* AsMn2SbO6 (R3m, #160), -3% biaxial strain parallel to (0001): PET-OMat-S (machine-learned potential) strain energy Es 16.96 meV atom⁻¹, half-trace of the in-plane stress tensor (compression negative) -6.916 GPa